Computed values

Hf7TiO16 (No. 1) was studied in r2SCAN, where its bulk modulus B equals 159 GPa.
Within r2SCAN, Fe8Sn2B3 (No. 59) is found to have a bulk modulus B of 152 GPa.
MgZn4 (No. 63) was studied in r2SCAN, where its bulk modulus B equals 71 GPa.
YbNi2Ge2 (No. 139) was studied in r2SCAN, where its bulk modulus B equals 112 GPa.